Calculated properties

crystal	system	method	remark	ΔBE(Zn 2p) relative to the Zn mean in the defect-free film [eV]
amorphous InGaZnO4 (cooled at 3 K/ps)	Zn atom (with a share of the trapped electrons; neighbours O at 2.01, 2.01 and 2.01 Å; nearest metal In at 2.57 Å; 4.3 Å from the defect) at interstitial H (charge -1; as a hydroxyl; nearest metals Ga at 2.4 Å, In at 2.4 Å, Zn at 2.4 Å, In at 2.7 Å and Ga at 3.4 Å)	r²SCAN ΔSCF	not checked against measurements; a learned potential made the glass; metals trap two of the electrons, and in HSE06 such forms are almost never as stable as charge +1; includes a lasting rearrangement of the glass; without the cell's charged background, about 0.2 eV higher per unit of positive charge	0.05